## PtZrSi (Pnma)
r2SCAN results
remark: may be too low, without LO-TO splitting
max. phonon frequency: 388 cm⁻¹

## CrGaBiO5 (C2/c)
r2SCAN+U results
remark: has imaginary modes; may be too low, without LO-TO splitting
max. phonon frequency: 761 cm⁻¹

## Pt2Mn (I4_1/amd)
r2SCAN results
max. phonon frequency: 227 cm⁻¹
phonon band center: 143 cm⁻¹
Debye temperature from the mean phonon frequency: 275 K
width of the largest phonon bandgap: 0 cm⁻¹
zero-point energy: 26.7 meV/atom
specific isochoric heat capacity cv at T = 298 K: 0.161 J/g·K

## UOBr3 (P42/mnm)
r2SCAN+rVV10 results
max. phonon frequency: 687 cm⁻¹
frequency of the highest longitudinal optical (LO) mode at the Γ point: 687 cm⁻¹
phonon band center: 149 cm⁻¹
Debye temperature from the mean phonon frequency: 285 K
width of the largest phonon bandgap: 166 cm⁻¹
zero-point energy: 27.7 meV/atom